Simulation summary

[ωB97M-V/SMD//B3LYP-D4] aqueous ring-opening hydrolysis of Si(NH2)2NH(SiH2NH) (a cluster representing silicon nitride) via H3PO4-assisted Si–N cleavage at Si(NH2)2-NH, associative attack at 1 molar etchant, with 3 more water molecules included explicitly (remark: this method missed its lab check): electronic energy of the entrance-channel complex relative to the separated-reactant asymptote = -66.3 kJ/mol, electronic energy of the Si–O bond-forming first transition state with respect to the separated reactants = -67.1 kJ/mol, E_el(INT1, adduct) − E_el(separated reactants) = -108.5 kJ/mol, electronic energy change from the isolated reactants to transition state 2 (2 transfers of hydrogen) = -96.0 kJ/mol, electronic energy ΔE of intermediate 2 (adduct) referenced to the free reactants = -166.9 kJ/mol, E(TS3) − E(separated reactants) for the step with 2 H transfers = -130.8 kJ/mol
[ωB97M-V/SMD//B3LYP-D4] wet-etch reaction in which aqueous F⁻ breaks the Si-Si bond of silicon modeled as a SiH2(SiH3)-SiH3 cluster, no further explicit waters, etchant at 1 mol/L (remark: this method missed its lab check; with so few waters the separated reactants lie too high, so the etchant seems too reactive): electronic energy of the entrance-channel complex relative to the separated-reactant asymptote = -2.4 kJ/mol, electronic energy of the post-reaction complex with respect to the separated reactants = -7.2 kJ/mol
[ωB97M-V/SMD//B3LYP-D4] the aqueous cleavage of the Si-Ge bond of SiF3-GeH3 (a cluster model of SiGe) by F⁻, 3 further explicit waters, etchant at 1 mol/L, associative path (remark: this method missed its lab check): electronic energy of the entrance-channel complex relative to the separated-reactant asymptote = -15.3 kJ/mol, E_el(INT1, adduct) − E_el(separated reactants) = -90.7 kJ/mol, second-transition-state electronic energy ΔE measured from the isolated reactants (Si–O bond making) = -75.4 kJ/mol, electronic energy ΔE of intermediate 2 (adduct) referenced to the free reactants = -91.8 kJ/mol, electronic energy of TS3 (Si-Ge bond cleavage) relative to the separated reactants = -44.9 kJ/mol, electronic energy of the third intermediate relative to the separated reactants (with the bond broken and a new group on the center) = -53.9 kJ/mol
[ωB97M-V/SMD//B3LYP-D4] aqueous cleavage of the Ge-N bond of Ge(OH)3-NHGeH3 (a cluster model of germanium oxynitride) by HF, associative attack at 1 molar etchant, with 3 more water molecules included explicitly (remark: this method missed its lab check): electronic energy of the entrance-channel complex relative to the separated-reactant asymptote = -67.5 kJ/mol, electronic energy of the Ge–F bond-forming first transition state with respect to the separated reactants = -56.2 kJ/mol, electronic energy of the intermediate (IM, adduct) relative to the separated-reactant asymptote = -107.2 kJ/mol, electronic energy of TS2 (Ge-N bond cleavage) relative to the separated reactants = -57.2 kJ/mol, electronic energy of the post-reaction complex with respect to the separated reactants = -115.0 kJ/mol
[ωB97M-V/SMD//B3LYP-D4] aqueous cleavage of the Sn-O bond of Sn(OH)3-OSn(OH)2CH3 (a cluster model of a tin-oxo resist) by OH⁻, hydrolysis in 1 M etchant with 3 extra explicit solvent waters (remark: this method missed its lab check; includes the metal's uptake of water; the metal may hold too few waters; forms with a further bridge, which can be much lower, were left out): electronic energy of the entrance-channel complex relative to the separated-reactant asymptote = -169.1 kJ/mol, E_el(TS) − ΣE_el(isolated reactants) for Sn–O cleavage = -146.6 kJ/mol, electronic energy of the post-reaction complex with respect to the separated reactants = -159.0 kJ/mol
[ωB97M-V/SMD//B3LYP-D4] the aqueous cleavage of the Si-C bond of Si(OH)3-CH(SiH3)2 (a cluster model of SiC or SiCO) by HF2⁻, 3 further explicit waters, etchant at 1 mol/L, associative path (remark: this method missed its lab check): electronic energy of the entrance-channel complex relative to the separated-reactant asymptote = -59.2 kJ/mol, electronic energy of the Si–F bond-forming first transition state with respect to the separated reactants = -15.7 kJ/mol, electronic energy of the intermediate (IM, adduct) relative to the separated-reactant asymptote = -42.4 kJ/mol, electronic energy of the second transition state (Si–C bond breaking with hydrogen transfer) with respect to the isolated reactants = 51.2 kJ/mol, electronic energy of the post-reaction complex with respect to the separated reactants = -145.9 kJ/mol
[ωB97M-V/SMD//B3LYP-D4] H2O2-mediated Si–O bond scission in the SiO2 model cluster Si(OSiH3)2F-OSiH3 in water without cleavage of the etchant's O–O bond, associative attack at 1 molar etchant, with 3 more water molecules included explicitly (remark: this method missed its lab check): electronic energy of the entrance-channel complex relative to the separated-reactant asymptote = -31.9 kJ/mol, E_elec rel. to isolated reactants (TS1, Si-O formation/H transfer) = -5.4 kJ/mol, E_el(INT1, adduct) − E_el(separated reactants) = -8.9 kJ/mol, second-step (H transfer) transition-state electronic energy relative to the reactants at infinite separation = 15.0 kJ/mol, electronic energy ΔE of intermediate 2 (adduct) referenced to the free reactants = 11.5 kJ/mol, electronic energy of TS3 (Si-O bond cleavage) relative to the separated reactants = 12.3 kJ/mol
[ωB97M-V/SMD//B3LYP-D4] aqueous-phase scission of the silicon–oxygen bond in Si(OSiH3)F2-OSiH3 (a molecular model for SiO2) by HF, no further explicit waters, etchant at 1 mol/L, associative path (remark: this method missed its lab check): electronic energy of the entrance-channel complex relative to the separated-reactant asymptote = -11.1 kJ/mol, E_elec rel. to isolated reactants (TS1, Si-F formation/H transfer) = 68.9 kJ/mol, electronic energy of the intermediate (IM, adduct) relative to the separated-reactant asymptote = -27.0 kJ/mol, electronic energy of TS2 (Si-O bond cleavage) relative to the separated reactants = -22.8 kJ/mol, electronic energy of the post-reaction complex with respect to the separated reactants = -33.8 kJ/mol
[ωB97M-V/SMD//B3LYP-D4] aqueous-phase Si–N bond breaking by HF in silicon nitride modeled by the Si(NH2)2(OH)-NHSiH3 cluster, associative attack at 1 molar etchant, with 3 more water molecules included explicitly (remark: this method missed its lab check): electronic energy of the entrance-channel complex relative to the separated-reactant asymptote = -65.5 kJ/mol, electronic energy of the Si–O bond-forming first transition state with respect to the separated reactants = -49.4 kJ/mol, E_el(INT1, adduct) − E_el(separated reactants) = -73.7 kJ/mol, second-step (H transfer) transition-state electronic energy relative to the reactants at infinite separation = -72.5 kJ/mol, electronic energy ΔE of intermediate 2 (adduct) referenced to the free reactants = -77.6 kJ/mol, E(TS3) − E(separated reactants) for the step with 3 H transfers = -51.9 kJ/mol
[ωB97M-V/SMD//B3LYP-D4] the aqueous cleavage of the P-O bond of PO(OH)2-OSi(OH)3 (a cluster model of phosphosilicate glass) by HF2⁻, 3 further explicit waters, etchant at 1 mol/L, associative path (remark: this method missed its lab check): electronic energy of the entrance-channel complex relative to the separated-reactant asymptote = -91.1 kJ/mol, E_elec rel. to isolated reactants (TS1, P-F formation/H transfer) = 5.4 kJ/mol, electronic energy of the intermediate (IM, adduct) relative to the separated-reactant asymptote = -14.1 kJ/mol, TS2 electronic energy referenced to the free reactants (P-O bond-breaking step involving 3 H transfers) = 5.6 kJ/mol, electronic energy of the post-reaction complex with respect to the separated reactants = -94.2 kJ/mol
[ωB97M-V/SMD//B3LYP-D4] aqueous cleavage of the Si-H bond of Si(OSiH3)3-H (a cluster model of silicon's native oxide) by HF with acetic acid, microsolvated by 3 additional H2O, c(preassociated etchant) = 1 mol/L, associative path (remark: this method missed its lab check): electronic energy of the entrance-channel complex relative to the separated-reactant asymptote = -27.3 kJ/mol, electronic energy of the Si–F bond-forming first transition state with respect to the separated reactants = -4.9 kJ/mol, electronic energy of the intermediate (IM, adduct) relative to the separated-reactant asymptote = -33.4 kJ/mol, electronic energy change from the separated reactants to the second transition state, in which the Si–H bond is cleaved and H is transferred = 14.9 kJ/mol, electronic energy of the post-reaction complex with respect to the separated reactants = -114.5 kJ/mol
[ωB97M-V/SMD//B3LYP-D4] hydrolysis of SiF3–OSi(OH)3 (a cluster mimicking SiO2) at the Si–O bond promoted by H3PO4(aq), associative attack at 1 molar etchant, with 3 more water molecules included explicitly (remark: this method missed its lab check): electronic energy of the entrance-channel complex relative to the separated-reactant asymptote = -56.4 kJ/mol, E_el(INT1, adduct) − E_el(separated reactants) = -65.2 kJ/mol, second-transition-state electronic energy ΔE measured from the isolated reactants (Si–O bond making) = -42.7 kJ/mol, electronic energy ΔE of intermediate 2 (adduct) referenced to the free reactants = -64.3 kJ/mol, E(TS3) − E(separated reactants) for the step with 2 H transfers = -47.2 kJ/mol, electronic energy of INT3 (adduct) relative to the separated reactants = -52.3 kJ/mol
[ωB97M-V/SMD//B3LYP-D4] the aqueous cleavage of the Si-Si bond of Si(OH)F-Si on an edge of a ten-atom cage cut from silicon and capped with H, as on a (100) face (a cluster model of silicon) by water, 3 further explicit waters, in pure water, direct path with no adduct (remark: this method missed its lab check): electronic energy of the entrance-channel complex relative to the separated-reactant asymptote = -39.5 kJ/mol, electronic energy of the first transition state relative to the separated reactants (Si-O forms, Si-Si breaks and 2 H transfers) = 26.1 kJ/mol, relative electronic energy of the bond-cleaved intermediate with a new group on the central atom (separated reactants as zero) = 3.8 kJ/mol, electronic energy change from the isolated reactants to transition state 2 (2 transfers of hydrogen) = 19.3 kJ/mol, electronic energy of the post-reaction complex with respect to the separated reactants = -126.1 kJ/mol
[ωB97M-V/SMD//B3LYP-D4] Si-Ge bond breaking by H2O in the water-solvated SiH(GeH3)F-GeH3 cluster model of SiGe, 3 additional explicit water molecules, pure water, associative mechanism (remark: this method missed its lab check): electronic energy of the entrance-channel complex relative to the separated-reactant asymptote = -28.8 kJ/mol, ΔE_el(separated reactants → TS1, Si–O formation + 2 H transfers) = 20.5 kJ/mol, E_el(INT1, adduct) − E_el(separated reactants) = 19.7 kJ/mol, electronic energy of TS2 (Si-Ge bond cleavage) relative to the separated reactants = 29.7 kJ/mol, electronic energy of the second intermediate (bond cleaved, new group on the central atom) relative to the separated reactants = 21.7 kJ/mol, E_elec(TS3, H transfer) − ΣE_elec(isolated reactants) = 25.7 kJ/mol
[ωB97M-V/SMD//B3LYP-D4] Si–Ge oxidation reaction between ClO⁻ and the Si(GeH3)(OH)2–GeH3 molecular cluster model of SiGe in aqueous solution, 1 M etchant, +3 explicit H2O, multi-step oxidation (remark: this method missed its lab check): electronic energy of the entrance-channel complex relative to the separated-reactant asymptote = -58.8 kJ/mol, electronic energy of the intermediate (IM, adduct) relative to the separated-reactant asymptote = -46.4 kJ/mol, electronic energy of the second transition state relative to the separated reactants (Ge-O forms, Si-Ge breaks and O-Cl breaks) = -34.3 kJ/mol, electronic energy of the post-reaction complex with respect to the separated reactants = -525.0 kJ/mol
[ωB97M-V/SMD//B3LYP-D4] hydrolysis by H2O(l) of the Si–N linkage in hydrogen-rich nitride or polysilazane modeled as the SiH(NH2)2-NHSiH3 cluster, 3 additional explicit water molecules, pure water, associative mechanism (remark: this method missed its lab check): electronic energy of the entrance-channel complex relative to the separated-reactant asymptote = -40.8 kJ/mol, electronic energy of the Si–O bond-forming first transition state with respect to the separated reactants = 28.4 kJ/mol, E_el(INT1, adduct) − E_el(separated reactants) = -74.9 kJ/mol, second-step (H transfer) transition-state electronic energy relative to the reactants at infinite separation = -26.0 kJ/mol, electronic energy ΔE of intermediate 2 (adduct) referenced to the free reactants = -36.3 kJ/mol, E_elec(TS3, H transfer) − ΣE_elec(isolated reactants) = -30.2 kJ/mol
[ωB97M-V/SMD//B3LYP-D4] the aqueous cleavage of the Si-O bond of Si(OH)2F-OSiH3 (a cluster model of SiO2) by acid hydrolysis with H3O⁺, 3 further explicit waters, etchant at 1 mol/L, associative path (remark: this method missed its lab check; probably too high, as the hydronium must stay beside the bond): electronic energy of the entrance-channel complex relative to the separated-reactant asymptote = -42.1 kJ/mol, electronic energy of the Si–O bond-forming first transition state with respect to the separated reactants = -16.0 kJ/mol, E_el(INT1, adduct) − E_el(separated reactants) = -20.6 kJ/mol, electronic energy change from the isolated reactants to transition state 2 (2 transfers of hydrogen) = 11.6 kJ/mol, electronic energy ΔE of intermediate 2 (adduct) referenced to the free reactants = -2.7 kJ/mol, electronic energy of TS3 (Si-O bond cleavage) relative to the separated reactants = 0.3 kJ/mol
[ωB97M-V/SMD//B3LYP-D4] the aqueous cleavage of the Si-Br bond of SiH3-Br by water, 3 further explicit waters, in pure water, associative path (remark: this method missed its lab check): electronic energy of the entrance-channel complex relative to the separated-reactant asymptote = -12.7 kJ/mol, electronic energy of the intermediate (IM, adduct) relative to the separated-reactant asymptote = -36.9 kJ/mol, electronic energy of the second transition state (Si–Br bond breaking with hydrogen transfer) with respect to the isolated reactants = -23.7 kJ/mol, electronic energy of the post-reaction complex with respect to the separated reactants = -58.9 kJ/mol
[ωB97M-V/SMD//B3LYP-D4] aqueous-phase scission of the aluminum–antimony bond in Al(OH)2(H2O)-SbH2 (a molecular model for AlSb) by HF, 3 extra explicit H2O, [etchant] = 1 M, incoming ligand coordinates to the metal first (remark: this method missed its lab check; includes the metal's uptake of water; the metal may hold too few waters): electronic energy of the entrance-channel complex relative to the separated-reactant asymptote = -67.4 kJ/mol, E_elec rel. to isolated reactants (TS1, Al-F formation/H transfer) = -39.4 kJ/mol, ΔE_elec of Int1 (incoming non-aqua ligand coordinated to the metal, bond not yet cleaved) relative to infinitely separated reactants = -109.4 kJ/mol, electronic energy of TS2 (Al-Sb bond cleavage) relative to the separated reactants = -86.8 kJ/mol, electronic energy of the second intermediate relative to the separated reactants (with the bond broken and a new group other than water on the metal) = -94.0 kJ/mol, E_elec(TS3, H transfer) − ΣE_elec(isolated reactants) = -78.6 kJ/mol
[ωB97M-V/SMD//B3LYP-D4] OH⁻ attack on a GaCl2(H2O)-AsH2 cluster representing GaAs with Ga–As bond rupture in aqueous medium, hydrolysis in 1 M etchant with 3 extra explicit solvent waters (remark: this method missed its lab check; includes the metal's uptake of water; the metal may hold too few waters): electronic energy of the entrance-channel complex relative to the separated-reactant asymptote = -133.3 kJ/mol, electronic energy of the first transition state relative to the separated reactants (Ga-As breaks) = -25.5 kJ/mol, electronic energy of the intermediate relative to the separated reactants (with the bond broken and no new group other than water on the metal) = -40.7 kJ/mol, second-step (H transfer) transition-state electronic energy relative to the reactants at infinite separation = -31.7 kJ/mol, electronic energy of the post-reaction complex with respect to the separated reactants = -114.5 kJ/mol
[ωB97M-V/SMD//B3LYP-D4] Nb-O bond breaking by H2O in the water-solvated NbO(OH)2-ONbO(OH)2 cluster model of Nb2O5, neat H₂O, hydrolytic route, 3 added explicit H₂O (remark: this method missed its lab check; includes the metal's uptake of water; the metal may hold too few waters; forms with a further bridge, which can be much lower, were left out): electronic energy of the entrance-channel complex relative to the separated-reactant asymptote = -88.7 kJ/mol, E_el(TS) − ΣE_el(isolated reactants) for Nb–O cleavage = -21.8 kJ/mol, electronic energy of the post-reaction complex with respect to the separated reactants = -33.1 kJ/mol
[ωB97M-V/SMD//B3LYP-D4] Si-O bond breaking by HF2⁻ in the water-solvated Si(CH3)2(OH)-OSiH3 cluster model of a low-permittivity organosilicate, associative attack at 1 molar etchant, with 3 more water molecules included explicitly (remark: this method missed its lab check): electronic energy of the entrance-channel complex relative to the separated-reactant asymptote = -42.7 kJ/mol, electronic energy of the Si–F bond-forming first transition state with respect to the separated reactants = 8.4 kJ/mol, electronic energy of the intermediate (IM, adduct) relative to the separated-reactant asymptote = -5.8 kJ/mol, electronic energy of the second transition state (Si–O bond breaking with hydrogen transfer) with respect to the isolated reactants = -3.3 kJ/mol, electronic energy of the post-reaction complex with respect to the separated reactants = -45.4 kJ/mol
[ωB97M-V/SMD//B3LYP-D4] F⁻ attack on a TiF3-OTi(OH)3 cluster representing TiO2 with Ti–O bond rupture in aqueous medium, 3 extra explicit H2O, [etchant] = 1 M, incoming ligand coordinates to the metal first (remark: this method missed its lab check; includes the metal's uptake of water; the metal may hold too few waters; forms with a further bridge, which can be much lower, were left out): electronic energy of the entrance-channel complex relative to the separated-reactant asymptote = -117.1 kJ/mol, E_elec rel. to isolated reactants (TS1, Ti-F formation/H transfer) = -81.0 kJ/mol, ΔE_elec of Int1 (incoming non-aqua ligand coordinated to the metal, bond not yet cleaved) relative to infinitely separated reactants = -153.6 kJ/mol, electronic energy change from the isolated reactants to transition state 2 (3 transfers of hydrogen) = -98.4 kJ/mol, electronic energy of the second intermediate (bond intact, new non-water ligand on the metal) relative to separated reactants = -135.0 kJ/mol, electronic energy of TS3 (Ti-O bond cleavage) relative to the separated reactants = -101.2 kJ/mol
[ωB97M-V/SMD//B3LYP-D4] Si–O bond-breaking reaction in the etching of SiO2 by aqueous HF2⁻ with NH4⁺, modeled by the Si(OSiH3)2F-OSiH3 cluster, microsolvated by 3 additional H2O, c(preassociated etchant) = 1 mol/L, associative path (remark: this method missed its lab check): electronic energy of the entrance-channel complex relative to the separated-reactant asymptote = -25.7 kJ/mol, electronic energy of the Si–F bond-forming first transition state with respect to the separated reactants = -26.9 kJ/mol, electronic energy of the intermediate (IM, adduct) relative to the separated-reactant asymptote = -59.7 kJ/mol, electronic energy of the second transition state (Si–O bond breaking with hydrogen transfer) with respect to the isolated reactants = -21.6 kJ/mol, electronic energy of the post-reaction complex with respect to the separated reactants = -73.7 kJ/mol
[ωB97M-V/SMD//B3LYP-D4] Si-H bond breaking in Si(OH)2F-H (etch species: OH⁻, solvent: water), associative attack at 1 molar etchant, with 3 more water molecules included explicitly (remark: this method missed its lab check): electronic energy of the entrance-channel complex relative to the separated-reactant asymptote = -97.4 kJ/mol, electronic energy of the Si–O bond-forming first transition state with respect to the separated reactants = -42.1 kJ/mol, E_el(INT1, adduct) − E_el(separated reactants) = -101.5 kJ/mol, electronic energy of TS2 (Si-H bond cleavage) relative to the separated reactants = -41.6 kJ/mol, electronic energy of the second intermediate (bond cleaved, new group on the central atom) relative to the separated reactants = -61.2 kJ/mol, E_elec(TS3, H transfer) − ΣE_elec(isolated reactants) = -58.7 kJ/mol
[ωB97M-V/SMD//B3LYP-D4] aqueous oxidation of the Si-Si bond of SiH3-SiH3 (a cluster model of silicon) by peracetic acid with HF, +3 explicit H2O, [preassociated etchant] = 1 M, one-step oxidation (remark: this method missed its lab check): electronic energy of the entrance-channel complex relative to the separated-reactant asymptote = -15.6 kJ/mol, electronic energy of the transition state relative to the separated reactants (2 Si-O bonds form, Si-Si breaks, O-O breaks and 4 H transfers) = 76.4 kJ/mol, electronic energy of the post-reaction complex with respect to the separated reactants = -541.4 kJ/mol
[ωB97M-V/SMD//B3LYP-D4] aqueous-phase scission of the germanium–oxygen bond in GeCl2(OH)-OGeH3 (a molecular model for GeO2) by HF, associative attack at 1 molar etchant, with 3 more water molecules included explicitly (remark: this method missed its lab check): electronic energy of the entrance-channel complex relative to the separated-reactant asymptote = -35.0 kJ/mol, ΔE_el(separated reactants → TS1, Ge–F formation + 2 H transfers) = -23.7 kJ/mol, E_el(INT1, adduct) − E_el(separated reactants) = -53.0 kJ/mol, second-step (H transfer) transition-state electronic energy relative to the reactants at infinite separation = -39.2 kJ/mol, electronic energy ΔE of intermediate 2 (adduct) referenced to the free reactants = -47.3 kJ/mol, electronic energy of the post-reaction complex with respect to the separated reactants = -49.0 kJ/mol
[ωB97M-V/SMD//B3LYP-D4] oxidation of the Si–Si bond in the silicon cluster model Si(SiH3)(OH)2–SiH3 by aqueous peracetic acid, 1 M etchant, +3 explicit H2O, multi-step oxidation (remark: this method missed its lab check): electronic energy of the entrance-channel complex relative to the separated-reactant asymptote = -46.8 kJ/mol, ΔE_el(separated reactants → TS1, Si–O formation + 3 H transfers) = 20.2 kJ/mol, electronic energy of the intermediate (IM, adduct) relative to the separated-reactant asymptote = -22.2 kJ/mol, electronic energy of the second transition state relative to the separated reactants (2 Si-O bonds form, Si-Si breaks and O-O breaks) = 19.7 kJ/mol, electronic energy of the post-reaction complex with respect to the separated reactants = -600.1 kJ/mol
[ωB97M-V/SMD//B3LYP-D4] water-induced Ge–H bond scission in the Ge(GeH3)2(OH)–H cluster model of Ge in aqueous media, direct reaction in pure water with 3 more waters included explicitly, no intermediate adduct (remark: this method missed its lab check): electronic energy of the entrance-channel complex relative to the separated-reactant asymptote = -37.2 kJ/mol, electronic energy of the transition state relative to the separated reactants (Ge-O forms, Ge-H breaks and 3 H transfers) = 125.1 kJ/mol, electronic energy of the post-reaction complex with respect to the separated reactants = -25.3 kJ/mol
[ωB97M-V/SMD//B3LYP-D4] aqueous cleavage of the Si-N bond of Si(OPO(OH)2)(OH)2-NHSiH3 (a cluster model of nitride in phosphoric acid) by F⁻, associative attack at 1 molar etchant, with 3 more water molecules included explicitly (remark: this method missed its lab check): electronic energy of the entrance-channel complex relative to the separated-reactant asymptote = -103.0 kJ/mol, E_elec rel. to isolated reactants (TS1, Si-F formation/H transfer) = -85.7 kJ/mol, E_el(INT1, adduct) − E_el(separated reactants) = -121.6 kJ/mol, electronic energy change from the isolated reactants to transition state 2 (2 transfers of hydrogen) = -81.9 kJ/mol, electronic energy ΔE of intermediate 2 (adduct) referenced to the free reactants = -137.8 kJ/mol, electronic energy of TS3 (Si-N bond cleavage) relative to the separated reactants = -119.2 kJ/mol
[ωB97M-V/SMD//B3LYP-D4] oxidation of the Si–Si bond in the silicon cluster model SiH2(OH)-Si(OH)3 by HO2⁻ in aqueous solution, 1 M etchant, +3 explicit H2O, multi-step oxidation (remark: this method missed its lab check): electronic energy of the entrance-channel complex relative to the separated-reactant asymptote = -89.0 kJ/mol, E_elec rel. to isolated reactants (TS1, Si-O formation/H transfer) = -55.2 kJ/mol, electronic energy of the intermediate (IM, adduct) relative to the separated-reactant asymptote = -92.8 kJ/mol, electronic energy of the second transition state relative to the separated reactants (Si-O forms, Si-Si breaks, O-O breaks and H transfer) = -53.2 kJ/mol, electronic energy of the post-reaction complex with respect to the separated reactants = -676.5 kJ/mol
[ωB97M-V/SMD//B3LYP-D4] wet-etch step in which OH⁻(aq) cleaves the Zn-O bond of Zn(OH)(H2O)2-OZn(OH)(H2O)2 (a cluster standing in for IGZO, ITO or another oxide of In, Ga, Zn or Sn), hydrolysis in 1 M etchant with 3 extra explicit solvent waters (remark: this method missed its lab check; includes the metal's uptake of water; the metal may hold too few waters; forms with a further bridge, which can be much lower, were left out): electronic energy of the entrance-channel complex relative to the separated-reactant asymptote = -121.4 kJ/mol, electronic energy of the transition state relative to the separated reactants (Zn-O forms and Zn-O breaks) = -77.6 kJ/mol, electronic energy of the post-reaction complex with respect to the separated reactants = -101.0 kJ/mol